Computed values

| Compound | Symmetry | System | Method | Energy to create one oxygen vacancy on a crystal facet [eV] |
|---|---|---|---|---|
| Ag2ZnSiO4 | Pc | - | DFT-r2SCAN | 3.37 |
| Ag2UW2O10 | Pnma | - | DFT-r2SCAN | 3.33 |
| KGeTaO5 | P-1 | element: O, face: (1 2 1) | DFT-r2SCAN | 2.23 |
| GeV2MoO10 | P-1 | element: O, face: (0 0 1) | r2SCAN+U | 2.78 |
| W7PoO24 | P-1 | element: O | r2SCAN+U | -0.29 |
| KBa5BiZn3Ge5O21 | P21 | element: O | r2SCAN+U | -0.77 |
| K2VO(P2O7) | P4bm | - | r2SCAN+U | 3.53 |
| MoSb2O8 | P21 | element: O | DFT-r2SCAN | 1.16 |
| Sr2Bi3FeO12 | C2/m | - | DFT-r2SCAN | 0.17 |
| Sr7MnTaW7O32 | P1 | element: O | r2SCAN+U+rVV10 | 3.17 |
| Ca7AgW8O32 | P-4 | element: O | r2SCAN+U+rVV10 | 2.73 |
| Ag2V2O7 | C2/c | element: O | r2SCAN+U | 0.44 |
| γ′-V2O5 | Pnma | element: O, u: V 0 | r2SCAN+U with 0 eV on V | 1.86 |
| quadruple perovskite LaCu3Fe4O12 | - | element: O | r2SCAN+U | 0.16 |
| Ni2In2O7 | Fd-3m | element: O | DFT-r2SCAN | -0.24 |
| ZnFe7O12 | P-1 | element: O | r2SCAN+U | 1.69 |